First-principles data

the reaction Ru(CH2CHCH2)* → Ru(CH2CHCH)* + H* on Ru(0001) was studied in harmonic transition-state theory on RPBE//rev-vdW-DF2, where its log10 of the forward rate constant in s⁻¹ at 200 °C equals 4.5, its log10 of the forward rate constant in s⁻¹ at 300 °C equals 5.8, its log10 of the forward rate constant in s⁻¹ at 400 °C equals 6.7 and its log10 k_b (s⁻¹ per site, unit coverages) at 300 °C equals 7.7. Within harmonic transition-state theory on optB88-vdW//rev-vdW-DF2, BH3* + Br* → BH2* + HBr* on Mo(111) (remark: the same calculation in rev-vdW-DF2 missed its lab check on barriers; only an estimate, as no saddle converged) is found to have a 200 °C forward rate constant per site at unit coverages, log10(k/s⁻¹) of -11.4, a 300 °C forward rate constant per site at unit coverages, log10(k/s⁻¹) of -7.1, a 400 °C forward rate constant per site at unit coverages, log10(k/s⁻¹) of -4.0 and a log10 k_b (s⁻¹ per site, unit coverages) at 300 °C of 11.7.